Simulation summary

| formula | symmetry | system | functional | remark | result |
|---|---|---|---|---|---|
| tetragonal Cu₈In | I4/mmm | (100) surface plane, 7.8-Å-thick slab | r2SCAN+SOC | doubtful | mean density of states in a window of roughly ±0.2 eV centred on EF 0.269 states/eV per atom |
| rhombohedral BaLa₂Pt | R3̄m | (112̄0) surface plane, 4.2-Å-thick slab | r2SCAN+SOC | - | γ_surf 0.69 J/m² |